First-principles data

crystal & case & theory & remark & result \\
\hline
CuAu-type In0.5Ga0.5As & Nb_Ga, net spin moment: 1 μB for charge +1, 2 μB for charge 0 & HISS & this method missed its lab check & (+/0) CTL above the VBM 0.35 eV; (+/0) CTL below the CBM 0.60 eV \\
the gas-phase dissociation ReO3(NH2)⁻ → ReO2(NH2)⁻ + O & - & ωB97M-V//ωB97X-D3(BJ) & not checked against measurements & dissociation energy (T = 0 K) 5.50 eV \\